* Q³ α-cristobalite SiO₂(101) surface (4.9 SiOH nm⁻²), band of the bend of CH bonded to two C and Ru (mixed with the skeletal bend at CH bonded to two C and Ru; the 6th highest in wavenumber of 6 such; 5 modes per cell) at the reacting site before the step O-Ru(C5H5)(CO)2* + H2O → O-Ru(OH)(CO)2* + CpH (earlier: RuCpEt(CO)2 binds at O-H and loses Et as C2H6), 1.6 nm² cell: rev-vdW-DF2 (remark: not checked against measurements) infrared intensity (per cell, field normal to the surface) 13 km/mol
* (0001)-oriented β-Si₃N₄ with 6.0 NH₂ and 6.0 NH surface species per nm², band of the twist of NH2 bonded to Hf and Si (mixed with the wag of NH2 bonded to Hf and Si; one mode per cell) at the reacting site after the step N-H* + HfI4 → N-HfI3* + HI, 1.5 nm² cell: r2SCAN+rVV10 (remark: not checked against measurements; the product may have lower forms) infrared intensity (per cell, field normal to the surface) 3.7 km/mol
* InGaZnO₄ (amorphous, surface OH: 6.9 nm⁻²), band of the C-C stretch of CH3 bonded to C (mixed with the skeletal bend at SiH2 bonded to N and O; bend of OH bonded to Ga and In; the 4th highest in wavenumber of 4 such; one mode per cell) at the reacting site before the step O-SiH2(NHtBu)* + H2O → O-SiH2(OH)* + tBuNH2 (earlier: SiH2(NHtBu)2 binds at O-H and loses NHtBu as tBuNH2), 1.2 nm² cell: rev-vdW-DF2 (remark: not checked against measurements; one small patch, and a learned potential made the glass) infrared intensity (per cell, field normal to the surface) 14 km/mol
* clean Si(001)-(2×1) surface, band of the bend of SiH bonded to three Si (2 modes per cell) at the reacting site after the step SiH4(g) → SiH3* + H* (at neighbouring atoms of two dimers in one row (bare Si and bare Ge)), 2.4 nm² cell: r2SCAN+rVV10 (remark: not checked against measurements; the product may have lower forms) infrared intensity (per cell, field normal to the surface) 0.0 km/mol
* hydroxylated monoclinic HfO2(-111), with 2.3 terminal OH and 2.3 bridging OH per nm², band of the antisymmetric Mo-Cl stretch of Cl bonded to Hf and Mo (one mode per cell) at the reacting site after the step O-H* + MoOCl4 → O-MoOCl3* + HCl, 1.3 nm² cell: GGA-PBEsol (remark: not checked against measurements; other bonds also changed, which the equation doesn't show; the product may have lower forms; less sure, as it couples to atoms that were held) infrared intensity (per cell, field normal to the surface) 0.9 km/mol
* hydroxylated α-Al₂O₃(0001) with a bridging OH density of 15.3 nm⁻², band of the scissor of CH2 bonded to C and Si (one mode per cell) at the reacting site after the step O-H* + Si(nPr)Cl3 → O-Si(nPr)Cl2* + HCl, 1.4 nm² cell: r2SCAN+rVV10 (remark: not checked against measurements; the product may have lower forms) infrared intensity (per cell, field normal to the surface) 1.3 km/mol
* pristine Ru(0001), band of the umbrella of CH3 bonded to Pt (the higher in wavenumber of 2 such; one mode per cell) at the reacting site after the step Pt(MeCp)Me3 → C9H15Pt* + H* (Pt(MeCp)Me3 dissociates at a C-H bond of the ring's methyl), 1.0 nm² cell: GGA-PBEsol (remark: not checked against measurements; the product may have lower forms) infrared intensity (per cell, field normal to the surface) 18 km/mol